Relaxed structures from a DFT study of W substituting for Al at the Σ5 (210)[001] symmetric tilt grain boundary in CsCl-type RuAl

They can include metastable forms and reference structures, such as a clean host or a free molecule. Learned potentials proposed many of the starting structures, and made any amorphous part.

A periodic cell (Al101Ru102W), relaxed in r2SCAN with the first 36 atoms held:
204
Lattice="8.9491 0 0 0 13.3405 0 0 0 23.1187" pbc="T T T"
Al 1.492 8.792 0.239
Al 4.475 8.792 0.239
Al 7.458 8.792 0.239
Ru 0 10.866 0.193
Ru 2.983 10.866 0.193
Ru 5.966 10.866 0.193
Al 1.492 2.019 0.323
Al 4.475 2.019 0.323
Al 7.458 2.019 0.323
Ru 0 4.009 0.529
Ru 2.983 4.009 0.529
Ru 5.966 4.009 0.529
Al 1.492 5.805 1.626
Al 4.475 5.805 1.626
Al 7.458 5.805 1.626
Al 1.492 12.457 1.63
Al 4.475 12.457 1.63
Al 7.458 12.457 1.63
Ru 0 7.885 1.984
Ru 2.983 7.885 1.984
Ru 5.966 7.885 1.984
Al 1.492 3.628 21.249
Al 4.475 3.628 21.249
Al 7.458 3.628 21.249
Ru 0 8.159 21.508
Ru 2.983 8.159 21.508
Ru 5.966 8.159 21.508
Ru 0 1.497 21.608
Ru 2.983 1.497 21.608
Ru 5.966 1.497 21.608
Al 1.492 12.789 22.153
Al 4.475 12.789 22.153
Al 7.458 12.789 22.153
Ru 1.492 6.187 22.344
Ru 4.475 6.187 22.344
Ru 7.458 6.187 22.344
Ru 0 1.167 2.05
Ru 2.983 1.167 2.05
Ru 5.966 1.167 2.05
Al 1.492 3.218 2.712
Al 4.475 3.218 2.712
Al 7.458 3.218 2.712
Al 1.492 9.862 2.734
Al 4.475 9.862 2.734
Al 7.458 9.862 2.734
Ru 0 5.166 3.463
Ru 2.983 5.166 3.463
Ru 5.966 5.166 3.463
Ru 0.001 11.797 3.461
Ru 2.983 11.797 3.461
Ru 5.966 11.797 3.461
Al 1.492 0.494 4.091
Al 4.475 0.494 4.091
Al 7.458 0.494 4.091
Al 1.492 7.202 4.055
Al 4.475 7.203 4.055
Al 7.458 7.203 4.055
Ru 0 2.49 4.703
Ru 2.983 2.49 4.703
Ru 5.966 2.49 4.703
Ru 0.001 9.171 4.719
Ru 2.983 9.171 4.719
Ru 5.966 9.171 4.719
Al 1.492 4.459 5.447
Al 4.474 4.458 5.446
Al 7.458 4.459 5.446
Al 1.492 11.109 5.519
Al 4.474 11.11 5.518
Al 7.459 11.11 5.518
Ru -0.001 6.506 6.045
Ru 2.983 6.506 6.045
Ru 5.966 6.505 6.046
Ru 0.001 13.134 6.072
Ru 2.983 13.134 6.072
Ru 5.966 13.134 6.071
Al 1.492 1.818 6.696
Al 4.475 1.819 6.695
Al 7.458 1.819 6.696
Al 1.491 8.493 6.697
Al 4.474 8.495 6.695
Al 7.458 8.495 6.695
Ru 0 3.795 7.433
Ru 2.983 3.795 7.433
Ru 5.966 3.796 7.434
Ru 0 10.396 7.549
Ru 2.983 10.397 7.548
Ru 5.966 10.399 7.545
Al 1.491 5.821 7.957
Al 4.473 5.82 7.958
Al 7.458 5.82 7.958
Al 1.492 12.482 8.031
Al 4.475 12.484 8.028
Al 7.458 12.484 8.028
Ru 0 1.166 8.72
Ru 2.984 1.166 8.72
Ru 5.966 1.167 8.719
Ru 2.986 7.785 8.796
Ru 5.966 7.786 8.79
Ru 8.946 7.785 8.796
Al 1.492 3.084 9.455
Al 4.473 3.083 9.453
Al 7.459 3.083 9.453
Al 1.491 9.705 9.685
Al 4.478 9.707 9.678
Al 7.455 9.707 9.679
Ru 0.003 5.182 9.941
Ru 2.982 5.183 9.941
Ru 5.966 5.181 9.939
Ru 2.989 11.837 10.037
Ru 5.966 11.841 10.035
Ru 8.944 11.838 10.037
Al 1.492 0.552 10.582
Al 4.476 0.55 10.586
Al 7.457 0.55 10.586
Ru 4.482 7.145 10.777
Ru 7.45 7.144 10.777
Ru 1.491 7.154 10.775
Ru -0.001 2.474 11.743
Ru 2.983 2.475 11.744
Ru 5.966 2.487 11.733
Al 1.492 4.552 11.799
Al 4.469 4.551 11.794
Al 7.463 4.551 11.794
Al 1.492 11.349 11.856
Al 4.483 11.328 11.872
Al 7.45 11.328 11.872
Ru 5.966 9.34 12.086
Ru 0.012 9.361 12.135
Ru 2.971 9.361 12.134
Al 1.491 0.892 13.178
Al 4.493 0.905 13.18
Al 7.438 0.905 13.18
Al 1.491 7.501 13.167
Al 4.487 7.527 13.171
Al 7.445 7.527 13.171
Ru 5.966 5.444 13.541
Ru 2.986 5.455 13.554
Ru 8.946 5.455 13.554
Ru 0.001 12.177 13.602
Ru 2.982 12.176 13.602
Ru 5.966 12.183 13.602
Al 1.492 3.474 14.299
Al 4.473 3.478 14.3
Al 7.46 3.478 14.3
Al 4.498 10.121 14.27
Al 7.434 10.122 14.27
W 1.491 10.114 14.35
Ru 2.986 1.534 15.011
Ru 5.965 1.544 15.028
Ru 8.946 1.534 15.011
Ru 2.987 8.154 15.02
Ru 5.966 8.159 15.021
Ru 8.945 8.154 15.021
Al 1.492 6.115 15.626
Al 4.495 6.104 15.627
Al 7.437 6.104 15.627
Al 1.491 12.865 15.657
Al 4.483 12.852 15.652
Al 7.449 12.852 15.652
Ru 5.966 4.148 16.293
Ru 0 4.158 16.286
Ru 2.983 4.158 16.286
Ru 5.966 10.849 16.269
Ru 2.988 10.852 16.276
Ru 8.943 10.852 16.276
Al 1.492 8.864 17.033
Al 4.488 8.873 17.014
Al 7.444 8.873 17.015
Al 1.491 2.219 17.081
Al 4.465 2.217 17.088
Al 7.468 2.217 17.087
Ru 2.984 0.187 17.635
Ru 5.966 0.206 17.639
Ru 8.947 0.188 17.635
Ru -0.001 6.835 17.605
Ru 2.984 6.835 17.605
Ru 5.966 6.826 17.617
Al 1.492 4.844 18.262
Al 4.472 4.841 18.266
Al 7.461 4.841 18.265
Al 1.492 11.52 18.282
Al 4.499 11.526 18.293
Al 7.433 11.526 18.293
Ru 2.987 9.543 18.99
Ru 5.966 9.534 19.006
Ru 8.945 9.543 18.99
Ru 0.002 2.937 19.115
Ru 2.982 2.937 19.116
Ru 5.966 2.939 19.114
Al 1.492 7.516 19.528
Al 4.471 7.513 19.526
Al 7.462 7.513 19.526
Al 1.491 0.853 19.594
Al 4.474 0.857 19.597
Al 7.458 0.857 19.597
Ru 0 12.172 20.293
Ru 2.984 12.172 20.293
Ru 5.966 12.175 20.301
Ru 5.966 5.55 20.367
Ru 0.001 5.55 20.365
Ru 2.983 5.55 20.365
Al 1.492 10.252 21.012
Al 4.472 10.254 21.021
Al 7.46 10.254 21.021

A periodic cell (Al101Ru102W), relaxed in r2SCAN with the first 36 atoms held:
204
Lattice="8.9491 0 0 0 13.3405 0 0 0 23.1187" pbc="T T T"
Al 1.492 8.792 0.239
Al 4.475 8.792 0.239
Al 7.458 8.792 0.239
Ru 0 10.866 0.193
Ru 2.983 10.866 0.193
Ru 5.966 10.866 0.193
Al 1.492 2.019 0.323
Al 4.475 2.019 0.323
Al 7.458 2.019 0.323
Ru 0 4.009 0.529
Ru 2.983 4.009 0.529
Ru 5.966 4.009 0.529
Al 1.492 5.805 1.626
Al 4.475 5.805 1.626
Al 7.458 5.805 1.626
Al 1.492 12.457 1.63
Al 4.475 12.457 1.63
Al 7.458 12.457 1.63
Ru 0 7.885 1.984
Ru 2.983 7.885 1.984
Ru 5.966 7.885 1.984
Al 1.492 3.628 21.249
Al 4.475 3.628 21.249
Al 7.458 3.628 21.249
Ru 0 8.159 21.508
Ru 2.983 8.159 21.508
Ru 5.966 8.159 21.508
Ru 0 1.497 21.608
Ru 2.983 1.497 21.608
Ru 5.966 1.497 21.608
Al 1.492 12.789 22.153
Al 4.475 12.789 22.153
Al 7.458 12.789 22.153
Ru 1.492 6.187 22.344
Ru 4.475 6.187 22.344
Ru 7.458 6.187 22.344
Ru 0.001 1.168 2.052
Ru 2.983 1.169 2.052
Ru 5.966 1.168 2.051
Al 1.492 3.221 2.712
Al 4.475 3.221 2.712
Al 7.458 3.221 2.712
Al 1.492 9.862 2.737
Al 4.475 9.862 2.737
Al 7.458 9.862 2.737
Ru 0 5.17 3.464
Ru 2.983 5.17 3.464
Ru 5.966 5.17 3.464
Ru 0 11.8 3.463
Ru 2.983 11.8 3.463
Ru 5.966 11.8 3.463
Al 1.492 0.495 4.095
Al 4.475 0.495 4.094
Al 7.458 0.495 4.094
Al 1.492 7.207 4.056
Al 4.474 7.207 4.056
Al 7.458 7.207 4.056
Ru 0 2.493 4.703
Ru 2.984 2.493 4.703
Ru 5.967 2.494 4.702
Ru 0.001 9.176 4.724
Ru 2.983 9.176 4.724
Ru 5.967 9.175 4.724
Al 1.492 4.466 5.445
Al 4.474 4.465 5.445
Al 7.458 4.466 5.445
Al 1.492 11.117 5.522
Al 4.475 11.117 5.522
Al 7.458 11.116 5.522
Ru 0 6.515 6.048
Ru 2.983 6.516 6.048
Ru 5.966 6.515 6.047
Ru 0 13.14 6.079
Ru 2.984 13.139 6.079
Ru 5.967 13.139 6.078
Al 1.492 1.826 6.695
Al 4.477 1.826 6.694
Al 7.456 1.826 6.695
Al 1.492 8.504 6.706
Al 4.475 8.503 6.705
Al 7.457 8.503 6.705
Ru 0 3.803 7.432
Ru 2.983 3.803 7.433
Ru 5.966 3.805 7.43
Ru 0 10.409 7.553
Ru 2.984 10.409 7.553
Ru 5.966 10.408 7.553
Al 1.492 5.834 7.957
Al 4.476 5.834 7.956
Al 7.456 5.834 7.955
Al 1.492 12.489 8.04
Al 4.476 12.488 8.041
Al 7.457 12.488 8.041
Ru 0 1.179 8.722
Ru 2.984 1.179 8.722
Ru 5.966 1.178 8.723
Ru 2.984 7.795 8.809
Ru 5.966 7.794 8.814
Ru 8.948 7.795 8.809
Al 1.492 3.092 9.453
Al 4.478 3.094 9.45
Al 7.455 3.094 9.45
Al 1.492 9.723 9.681
Al 4.476 9.724 9.683
Al 7.457 9.724 9.683
Ru 2.986 5.183 9.93
Ru 5.967 5.186 9.933
Ru 8.948 5.183 9.93
Ru 0.003 11.853 10.054
Ru 2.981 11.853 10.055
Ru 5.966 11.852 10.056
Al 1.492 0.569 10.58
Al 4.475 0.561 10.583
Al 7.458 0.56 10.583
Ru 4.468 7.149 10.788
Ru 7.464 7.149 10.788
Ru 1.491 7.154 10.783
Ru 0.004 2.49 11.824
Ru 2.979 2.491 11.825
Ru 5.966 2.48 11.764
Al 1.492 4.573 11.77
Al 4.478 4.565 11.783
Al 7.456 4.565 11.783
Al 1.492 11.326 11.89
Al 4.47 11.326 11.885
Al 7.463 11.326 11.885
Ru 0.002 9.332 12.078
Ru 2.981 9.332 12.079
Ru 5.966 9.346 12.078
Al 1.492 0.817 13.168
Al 4.497 0.844 13.177
Al 7.434 0.844 13.177
Al 1.492 7.542 13.18
Al 4.493 7.556 13.179
Al 7.439 7.555 13.179
Ru 0.001 5.458 13.545
Ru 2.983 5.457 13.545
Ru 5.966 5.459 13.539
Ru 5.966 12.143 13.619
Ru 2.988 12.159 13.628
Ru 8.944 12.159 13.628
W 1.492 3.44 14.33
Al 4.496 3.451 14.253
Al 7.436 3.452 14.253
Al 1.491 10.11 14.279
Al 4.473 10.112 14.278
Al 7.459 10.112 14.278
Ru 2.99 1.509 15.006
Ru 5.966 1.519 15.018
Ru 8.942 1.509 15.006
Ru 2.986 8.16 15.018
Ru 5.966 8.171 15.031
Ru 8.946 8.16 15.019
Al 4.489 6.141 15.621
Al 7.443 6.141 15.621
Al 1.492 6.161 15.627
Al 1.491 12.813 15.669
Al 4.497 12.8 15.672
Al 7.435 12.8 15.672
Ru 0.001 4.163 16.259
Ru 2.983 4.163 16.259
Ru 5.967 4.158 16.267
Ru 0 10.829 16.276
Ru 2.983 10.829 16.276
Ru 5.966 10.818 16.284
Al 1.492 8.861 17.014
Al 4.467 8.859 17.019
Al 7.466 8.859 17.019
Al 1.492 2.214 17.092
Al 4.485 2.221 17.081
Al 7.447 2.221 17.081
Ru 0 0.205 17.631
Ru 2.982 0.205 17.631
Ru 5.966 0.197 17.643
Ru 2.986 6.807 17.612
Ru 5.967 6.827 17.617
Ru 8.946 6.807 17.612
Al 1.492 4.836 18.274
Al 4.501 4.84 18.284
Al 7.433 4.839 18.284
Al 1.492 11.517 18.263
Al 4.472 11.515 18.267
Al 7.46 11.515 18.267
Ru 0.003 9.536 19.003
Ru 2.981 9.536 19.003
Ru 5.966 9.539 19.002
Ru 2.987 2.938 19.097
Ru 5.966 2.924 19.113
Ru 8.946 2.938 19.097
Al 1.492 7.509 19.524
Al 4.474 7.515 19.527
Al 7.459 7.515 19.528
Al 1.492 0.856 19.6
Al 4.471 0.851 19.598
Al 7.462 0.852 19.598
Ru 0.001 12.169 20.287
Ru 2.983 12.17 20.287
Ru 5.967 12.169 20.289
Ru 0 5.548 20.366
Ru 2.984 5.548 20.366
Ru 5.966 5.552 20.371
Al 1.492 10.254 21.024
Al 4.474 10.255 21.021
Al 7.459 10.255 21.021

A periodic cell (Al101Ru102W), relaxed in r2SCAN with the first 36 atoms held:
204
Lattice="8.9491 0 0 0 13.3405 0 0 0 23.1187" pbc="T T T"
Al 1.492 8.792 0.239
Al 4.475 8.792 0.239
Al 7.458 8.792 0.239
Ru 0 10.866 0.193
Ru 2.983 10.866 0.193
Ru 5.966 10.866 0.193
Al 1.492 2.019 0.323
Al 4.475 2.019 0.323
Al 7.458 2.019 0.323
Ru 0 4.009 0.529
Ru 2.983 4.009 0.529
Ru 5.966 4.009 0.529
Al 1.492 5.805 1.626
Al 4.475 5.805 1.626
Al 7.458 5.805 1.626
Al 1.492 12.457 1.63
Al 4.475 12.457 1.63
Al 7.458 12.457 1.63
Ru 0 7.885 1.984
Ru 2.983 7.885 1.984
Ru 5.966 7.885 1.984
Al 1.492 3.628 21.249
Al 4.475 3.628 21.249
Al 7.458 3.628 21.249
Ru 0 8.159 21.508
Ru 2.983 8.159 21.508
Ru 5.966 8.159 21.508
Ru 0 1.497 21.608
Ru 2.983 1.497 21.608
Ru 5.966 1.497 21.608
Al 1.492 12.789 22.153
Al 4.475 12.789 22.153
Al 7.458 12.789 22.153
Ru 1.492 6.187 22.344
Ru 4.475 6.187 22.344
Ru 7.458 6.187 22.344
Ru 0.001 1.168 2.045
Ru 2.982 1.168 2.045
Ru 5.966 1.168 2.044
Al 1.492 3.221 2.708
Al 4.474 3.221 2.709
Al 7.459 3.221 2.709
Al 1.492 9.861 2.736
Al 4.473 9.862 2.735
Al 7.459 9.862 2.735
Ru 0.001 5.169 3.462
Ru 2.983 5.169 3.462
Ru 5.966 5.169 3.462
Ru 0.001 11.799 3.456
Ru 2.983 11.798 3.456
Ru 5.966 11.799 3.457
Al 1.492 0.496 4.087
Al 4.47 0.503 4.074
Al 7.462 0.503 4.075
Al 1.492 7.205 4.054
Al 4.474 7.205 4.054
Al 7.458 7.205 4.054
Ru 0.002 2.496 4.698
Ru 2.981 2.495 4.698
Ru 5.967 2.496 4.696
Ru 0.001 9.171 4.722
Ru 2.983 9.171 4.721
Ru 5.966 9.171 4.719
Al 1.492 4.465 5.444
Al 4.474 4.464 5.443
Al 7.459 4.464 5.443
Al 1.492 11.113 5.51
Al 4.474 11.109 5.51
Al 7.459 11.108 5.51
Ru -0.001 6.512 6.045
Ru 2.983 6.511 6.045
Ru 5.966 6.511 6.043
Ru 5.966 13.146 6.037
Ru 2.992 13.14 6.057
Ru 8.941 13.14 6.057
Al 1.492 1.819 6.692
Al 4.475 1.827 6.684
Al 7.458 1.827 6.685
Al 1.492 8.495 6.705
Al 4.478 8.499 6.703
Al 7.454 8.499 6.703
Ru 0.002 3.798 7.43
Ru 2.981 3.797 7.43
Ru 5.966 3.802 7.428
Ru 0 10.402 7.547
Ru 2.983 10.402 7.546
Ru 5.966 10.41 7.542
Al 1.492 5.828 7.957
Al 4.476 5.823 7.954
Al 7.456 5.823 7.954
Al 1.492 12.509 7.968
Al 4.521 12.5 7.99
Al 7.411 12.501 7.99
Ru 2.991 1.161 8.72
Ru 5.966 1.186 8.709
Ru 8.942 1.162 8.721
Ru 2.994 7.783 8.802
Ru 5.966 7.783 8.804
Ru 8.938 7.783 8.802
Al 1.492 3.097 9.444
Al 4.473 3.098 9.448
Al 7.459 3.097 9.448
Al 1.492 9.67 9.647
Al 4.507 9.708 9.689
Al 7.425 9.708 9.689
Ru 0 5.186 9.937
Ru 2.984 5.187 9.937
Ru 5.966 5.19 9.94
Ru 0.007 11.853 9.961
Ru 2.977 11.854 9.962
Ru 5.966 11.862 10.082
Al 1.492 0.629 10.58
Al 4.49 0.579 10.581
Al 7.442 0.578 10.581
Ru 1.49 7.148 10.792
Ru 4.468 7.144 10.791
Ru 7.464 7.144 10.79
Ru 2.989 2.5 11.765
Ru 5.966 2.485 11.759
Ru 8.943 2.501 11.764
Al 1.492 4.566 11.792
Al 4.478 4.56 11.793
Al 7.454 4.56 11.793
Al 4.419 11.378 11.895
Al 7.513 11.378 11.895
W 1.491 11.466 11.886
Ru 0.034 9.373 12.112
Ru 2.949 9.373 12.112
Ru 5.966 9.392 12.094
Al 1.491 0.863 13.168
Al 4.473 0.87 13.185
Al 7.458 0.87 13.185
Al 1.492 7.516 13.193
Al 4.495 7.533 13.184
Al 7.437 7.533 13.184
Ru 2.986 5.452 13.543
Ru 8.946 5.452 13.543
Ru 5.966 5.444 13.55
Ru 5.966 12.176 13.608
Ru 0.002 12.144 13.749
Ru 2.981 12.143 13.749
Al 1.492 3.463 14.274
Al 4.468 3.466 14.285
Al 7.465 3.467 14.285
Al 1.491 10.063 14.338
Al 4.513 10.097 14.292
Al 7.42 10.097 14.293
Ru 0.001 1.516 15.01
Ru 2.981 1.516 15.01
Ru 5.966 1.543 15.017
Ru 5.966 8.148 15.039
Ru 2.993 8.156 15.026
Ru 8.939 8.155 15.027
Al 1.492 6.126 15.619
Al 4.473 6.118 15.623
Al 7.46 6.118 15.623
Al 1.492 12.864 15.742
Al 4.516 12.865 15.721
Al 7.416 12.864 15.721
Ru 0.005 4.151 16.275
Ru 2.98 4.151 16.275
Ru 5.966 4.157 16.28
Ru 2.988 10.834 16.288
Ru 5.966 10.843 16.288
Ru 8.945 10.834 16.288
Al 1.492 8.86 17.017
Al 4.478 8.869 17.02
Al 7.455 8.87 17.02
Al 1.491 2.212 17.08
Al 4.475 2.22 17.082
Al 7.458 2.22 17.082
Ru 0 6.823 17.614
Ru 2.983 6.823 17.614
Ru 5.967 6.822 17.617
Ru 2.99 0.203 17.665
Ru 5.966 0.208 17.68
Ru 8.941 0.203 17.664
Al 1.492 4.836 18.258
Al 4.473 4.836 18.258
Al 7.46 4.836 18.258
Al 1.492 11.513 18.275
Al 4.474 11.51 18.279
Al 7.458 11.509 18.279
Ru 0.002 9.533 19.007
Ru 2.982 9.533 19.007
Ru 5.966 9.533 19.008
Ru 0.002 2.94 19.112
Ru 2.983 2.94 19.112
Ru 5.966 2.941 19.115
Al 1.492 7.508 19.529
Al 4.474 7.509 19.529
Al 7.458 7.509 19.529
Al 1.491 0.858 19.606
Al 4.472 0.862 19.616
Al 7.461 0.863 19.616
Ru 0.001 12.169 20.294
Ru 2.983 12.169 20.294
Ru 5.966 12.169 20.294
Ru 0 5.548 20.364
Ru 2.984 5.548 20.364
Ru 5.966 5.548 20.365
Al 1.492 10.255 21.026
Al 4.474 10.255 21.025
Al 7.459 10.255 21.025

A slab (Al101Ru102W, net moment 1.6 μB), relaxed in r2SCAN with the first 36 atoms held:
204
Lattice="8.9491 0 0 0 13.3405 0 0 0 34.93" pbc="T T F"
Al 1.495 3.651 14.6
Al 4.478 3.651 14.6
Al 7.461 3.651 14.6
Ru 0.003 8.196 14.879
Ru 2.986 8.196 14.879
Ru 5.969 8.196 14.879
Ru 0.003 1.522 14.97
Ru 2.986 1.522 14.97
Ru 5.969 1.522 14.97
Al 1.495 12.817 15.51
Al 4.478 12.817 15.51
Al 7.461 12.817 15.51
Ru 1.495 6.225 15.707
Ru 4.478 6.225 15.707
Ru 7.461 6.225 15.707
Ru 0.003 10.901 16.637
Ru 2.986 10.901 16.637
Ru 5.969 10.901 16.637
Al 1.495 8.833 16.731
Al 4.478 8.833 16.731
Al 7.461 8.833 16.731
Al 1.495 2.046 16.805
Al 4.478 2.046 16.805
Al 7.461 2.046 16.805
Ru 0.003 4.036 16.999
Ru 2.986 4.036 16.999
Ru 5.969 4.036 16.999
Al 1.495 5.83 18.106
Al 4.478 5.83 18.106
Al 7.461 5.83 18.106
Al 1.495 12.474 18.094
Al 4.478 12.474 18.094
Al 7.461 12.474 18.094
Ru 0.003 7.904 18.471
Ru 2.986 7.904 18.471
Ru 5.969 7.904 18.471
Al 1.494 0.7 6.54
Al 4.478 0.699 6.54
Al 7.461 0.699 6.54
Al 1.495 7.336 6.501
Al 4.478 7.336 6.501
Al 7.461 7.336 6.501
Ru 0.003 5.449 7.019
Ru 2.986 5.449 7.019
Ru 5.969 5.449 7.019
Ru 0.003 12.149 7.021
Ru 2.986 12.149 7.021
Ru 5.969 12.149 7.021
Al 1.495 3.527 7.738
Al 4.478 3.527 7.738
Al 7.461 3.527 7.738
Al 1.495 10.203 7.706
Al 4.478 10.203 7.706
Al 7.461 10.203 7.706
Ru 0.003 1.567 8.327
Ru 2.986 1.567 8.327
Ru 5.969 1.567 8.327
Ru 0.003 8.224 8.272
Ru 2.986 8.224 8.272
Ru 5.969 8.224 8.272
Al 1.495 6.177 9.001
Al 4.478 6.177 9.002
Al 7.461 6.177 9.002
Al 1.495 12.86 9.025
Al 4.478 12.86 9.025
Al 7.461 12.86 9.025
Ru 0.003 4.186 9.704
Ru 2.986 4.186 9.704
Ru 5.969 4.186 9.704
Ru 0.003 10.868 9.674
Ru 2.986 10.868 9.674
Ru 5.969 10.868 9.674
Al 1.495 8.878 10.322
Al 4.478 8.878 10.322
Al 7.461 8.878 10.322
Al 1.495 2.233 10.421
Al 4.478 2.233 10.421
Al 7.461 2.233 10.421
Ru 0.003 0.225 11
Ru 2.987 0.225 11
Ru 5.97 0.225 10.999
Ru 0.004 6.862 10.974
Ru 2.987 6.862 10.974
Ru 5.97 6.862 10.974
Al 1.495 11.549 11.64
Al 4.478 11.549 11.64
Al 7.461 11.549 11.64
Al 1.495 4.877 11.65
Al 4.478 4.878 11.65
Al 7.461 4.877 11.65
Ru 0.004 9.561 12.336
Ru 2.986 9.561 12.336
Ru 5.97 9.561 12.336
Ru 0.004 2.963 12.468
Ru 2.987 2.963 12.468
Ru 5.97 2.963 12.468
Al 1.495 7.555 12.891
Al 4.478 7.555 12.891
Al 7.461 7.555 12.891
Al 1.495 0.892 12.957
Al 4.478 0.892 12.957
Al 7.461 0.892 12.957
Ru 0.003 12.207 13.644
Ru 2.986 12.207 13.644
Ru 5.969 12.207 13.644
Ru 0.004 5.592 13.73
Ru 2.986 5.592 13.73
Ru 5.97 5.592 13.73
Al 1.495 10.282 14.361
Al 4.478 10.282 14.361
Al 7.461 10.282 14.361
Ru 0.004 1.186 18.534
Ru 2.986 1.186 18.534
Ru 5.969 1.185 18.533
Al 1.495 3.236 19.202
Al 4.477 3.239 19.196
Al 7.462 3.239 19.196
Al 1.495 9.862 19.256
Al 4.476 9.86 19.261
Al 7.463 9.86 19.261
Ru 0.003 5.191 19.94
Ru 2.987 5.191 19.94
Ru 5.97 5.193 19.936
Ru 0.004 11.814 19.921
Ru 2.986 11.814 19.921
Ru 5.97 11.812 19.918
Al 1.495 0.502 20.581
Al 4.476 0.501 20.58
Al 7.463 0.501 20.581
Al 1.495 7.207 20.564
Al 4.477 7.21 20.566
Al 7.462 7.21 20.565
Ru 0 2.507 21.194
Ru 2.99 2.507 21.194
Ru 5.969 2.502 21.185
Ru 0.009 9.165 21.236
Ru 2.981 9.165 21.236
Ru 5.97 9.165 21.234
Al 1.495 4.487 21.903
Al 4.492 4.494 21.897
Al 7.447 4.494 21.897
Al 1.495 11.147 21.95
Al 4.476 11.138 21.946
Al 7.464 11.138 21.946
Ru 0.007 6.506 22.576
Ru 2.983 6.506 22.577
Ru 5.97 6.519 22.578
Ru 0.001 13.147 22.579
Ru 2.989 13.147 22.579
Ru 5.969 13.138 22.564
Al 1.495 1.814 23.163
Al 4.488 1.819 23.179
Al 7.451 1.819 23.179
Al 4.463 8.486 23.229
Al 7.476 8.486 23.229
Al 1.495 8.485 23.256
Ru 0.003 3.812 23.879
Ru 2.987 3.813 23.879
Ru 5.969 3.82 23.884
Ru 0.005 10.447 23.948
Ru 2.986 10.448 23.949
Ru 5.97 10.43 23.94
Al 1.495 5.842 24.514
Al 4.474 5.835 24.501
Al 7.465 5.835 24.5
Al 1.495 12.445 24.572
Al 4.5 12.438 24.567
Al 7.439 12.438 24.566
Ru 0.009 1.109 25.189
Ru 2.982 1.109 25.189
Ru 5.97 1.121 25.17
Ru 3.007 7.789 25.413
Ru 5.97 7.802 25.368
Ru 8.933 7.789 25.413
Al 4.479 3.072 25.84
Al 7.46 3.071 25.84
W 1.495 3.061 25.868
Al 1.495 9.86 25.936
Al 4.477 9.879 25.93
Al 7.463 9.878 25.93
Ru 5.97 5.101 26.447
Ru 2.998 5.152 26.485
Ru 8.94 5.153 26.485
Ru 0.006 11.922 26.665
Ru 2.986 11.923 26.665
Ru 5.971 11.909 26.666
Al 4.503 0.57 27.2
Al 7.437 0.57 27.201
Al 1.495 0.546 27.275
Ru 1.495 7.1 27.381
Ru 4.593 7.097 27.364
Ru 7.347 7.097 27.365
Ru 5.969 2.579 27.848
Ru 2.999 2.556 27.878
Ru 8.941 2.556 27.878
Ru 3.017 9.111 27.893
Ru 8.923 9.111 27.893
Ru 5.971 9.173 27.913
Al 1.495 4.523 28.419
Al 4.493 4.517 28.384
Al 7.447 4.516 28.385
Al 1.496 11.025 28.422
Al 4.466 11.081 28.437
Al 7.474 11.082 28.437
